r2SCAN meta-GGA run on YZr₃N₄ (yttrium zirconium nitride) in Pm-3m, No. 221 finished: majority-minus-minority spin polarisation of the current = 0.00 %, lowest plasma frequency ω_p along any direction = 7.27 eV, largest principal value of the plasma frequency tensor = 7.27 eV, resistivity scaling figure of merit ρ_0 × λ = 9.0 10⁻¹⁶ Ω m², product of bulk resistivity and mean free path along the most favourable axis = 9.0 10⁻¹⁶ Ω m², highest ρλ among the transport axes = 9.0 10⁻¹⁶ Ω m²
r2SCAN meta-GGA run on AgHg3 in Pm-3m finished: majority-minus-minority spin polarisation of the current = 0.00 %, lowest plasma frequency ω_p along any direction = 7.55 eV, largest principal value of the plasma frequency tensor = 7.55 eV, resistivity scaling figure of merit ρ_0 × λ = 10.5 10⁻¹⁶ Ω m², product of bulk resistivity and mean free path along the most favourable axis = 10.5 10⁻¹⁶ Ω m², highest ρλ among the transport axes = 10.5 10⁻¹⁶ Ω m²
r2SCAN meta-GGA run on intermetallic TiNi₂In₂ in P-3m1, No. 164 finished: majority-minus-minority spin polarisation of the current = 0.00 %, lowest plasma frequency ω_p along any direction = 1.78 eV, largest principal value of the plasma frequency tensor = 3.15 eV, resistivity scaling figure of merit ρ_0 × λ = 35.0 10⁻¹⁶ Ω m², product of bulk resistivity and mean free path along the most favourable axis = 21.1 10⁻¹⁶ Ω m², highest ρλ among the transport axes = 52.5 10⁻¹⁶ Ω m²
r2SCAN+rVV10 run on intermetallic Cs₄Pd in P-6m2, No. 187 finished: majority-minus-minority spin polarisation of the current = 7 %, √⟨v_F²⟩ = 3.71 10⁵ m/s, lowest plasma frequency ω_p along any direction = 1.00 eV, resistivity scaling figure of merit ρ_0 × λ = 54.5 10⁻¹⁶ Ω m², product of bulk resistivity and mean free path along the most favourable axis = 40.8 10⁻¹⁶ Ω m², highest ρλ among the transport axes = 166.2 10⁻¹⁶ Ω m²
r2SCAN meta-GGA run on Ti₆In₂N (titanium indium nitride) in I4/mmm, No. 139 finished: majority-minus-minority spin polarisation of the current = -20 %, lowest plasma frequency ω_p along any direction = 2.13 eV, largest principal value of the plasma frequency tensor = 2.17 eV, resistivity scaling figure of merit ρ_0 × λ = 26.9 10⁻¹⁶ Ω m², product of bulk resistivity and mean free path along the most favourable axis = 25.8 10⁻¹⁶ Ω m², highest ρλ among the transport axes = 29.5 10⁻¹⁶ Ω m²
r2SCAN meta-GGA run on Ca2PtZn2P3 in P63/mmc finished: majority-minus-minority spin polarisation of the current = 0.00 %, lowest plasma frequency ω_p along any direction = 0.27 eV, largest principal value of the plasma frequency tensor = 4.06 eV, resistivity scaling figure of merit ρ_0 × λ = 35.4 10⁻¹⁶ Ω m², product of bulk resistivity and mean free path along the most favourable axis = 23.7 10⁻¹⁶ Ω m², √⟨v_F²⟩ = 6.91 10⁵ m/s
r2SCAN+rVV10 run on ITe₂W in Pmmn, No. 59 finished: majority-minus-minority spin polarisation of the current = 0.00 %, √⟨v_F²⟩ = 6.59 10⁵ m/s, lowest plasma frequency ω_p along any direction = 0.59 eV, resistivity scaling figure of merit ρ_0 × λ = 29.7 10⁻¹⁶ Ω m², product of bulk resistivity and mean free path along the most favourable axis = 16.5 10⁻¹⁶ Ω m², highest ρλ among the transport axes = 277.5 10⁻¹⁶ Ω m²
r2SCAN meta-GGA run on intermetallic Sc₂PdGa₈ in P4/mmm, No. 123 finished: majority-minus-minority spin polarisation of the current = 0.00 %, lowest plasma frequency ω_p along any direction = 3.81 eV, largest principal value of the plasma frequency tensor = 6.01 eV, resistivity scaling figure of merit ρ_0 × λ = 13.4 10⁻¹⁶ Ω m², product of bulk resistivity and mean free path along the most favourable axis = 11.1 10⁻¹⁶ Ω m², highest ρλ among the transport axes = 23.3 10⁻¹⁶ Ω m²